Calculated properties

| formula | symmetry | theory | volume [Å³/atom] |
|---|---|---|---|
| KNaCdO2 | C2/m | r²SCAN | 17.0 |
| CaZnP | No. 12 | PBEsol | 20.5 |
| MgGaInSe₂Te₂ | No. 5 | PET-MAD-S 1.6 (machine-learned potential) | 30.5 |
| Ag₃BiTe₄ | No. 12 | HSE06 | 28.0 |